Within r2SCAN+rVV10, the reaction O-H* + MoO2Cl2 → O-MoO2Cl* + HCl at a full inhibitor layer of (dimethylamino)dimethyl(octyl)silane (bound by SiMe2(nOct)(NMe2) + H* → SiC10H23* + C2H7N; 2.7 per nm²) on a-Al2O3 with an OH site density of 7.2 sites/nm² (1.11 nm² cell) (remark: an unconfirmed saddle; one patch of a glass that a learned potential made; the slab has a lower form) is found to have a reacting H-Cl distance at the transition state of 1.47 Å, a reacting Mo-O distance at the transition state of 2.10 Å, a reacting O-H distance at the transition state of 1.34 Å and a reacting Mo-Cl distance at the transition state of 3.03 Å.